Computed values

- Cu6Mn13Al5Te24 (C222): r2SCAN+rVV10, quasi-harmonic to first order orientationally averaged coefficient of linear thermal expansion α at room temperature from r2SCAN with van der Waals interactions 5.0 10⁻⁶/K, mean linear CTE (300–1000 K, r2SCAN) 5.6 10⁻⁶/K, average Grüneisen parameter at room temperature (r2SCAN) 0.53, r2SCAN thermal pressure coefficient at room temperature 0.73 MPa/K